According to r2SCAN+rVV10, Li7F (space group P-3m1) has a density of 0.83 g/cm³, an energy above competing phases of 36 meV/atom, a cohesive energy of 2.29 eV/atom and a states at Fermi level of 0.32 per eV per atom.

According to r²SCAN, SbPSe₃ (space group #11) has a density of 4.79 g/cm³, an energy above competing phases of 108 meV/atom, a cohesive energy of 2.80 eV/atom and a states at Fermi level of 0.02 per eV per atom.

At the r2SCAN+rVV10 level, TaNaSeF₄ (space group #6) shows a density of 4.84 g/cm³ and a cohesive energy of 5.05 eV/atom.

At the r2SCAN+rVV10 level, Mn₄Ca₂As₃P (space group #12) shows a density of 4.45 g/cm³, an energy above competing phases of 3 meV/atom and a cohesive energy of 4.03 eV/atom.

According to r2SCAN+rVV10, PbSnCl2F2 (space group Pmn21) has a density of 5.90 g/cm³ and a cohesive energy of 3.79 eV/atom.

According to vdW-DF3-opt2, InSi2SCl (space group P3m1) has a density of 3.22 g/cm³ and an energy above competing phases of 82 meV/atom.

At the r²SCAN level, CdHgAsBr (space group #24) shows a density of 5.90 g/cm³, an energy above competing phases of 67 meV/atom and a cohesive energy of 1.83 eV/atom.

At the r²SCAN level, Al₂Mo₃Si₄ (space group #5) shows a density of 6.04 g/cm³, an energy above competing phases of 2 meV/atom, a cohesive energy of 5.19 eV/atom and a states at Fermi level of 0.49 per eV per atom.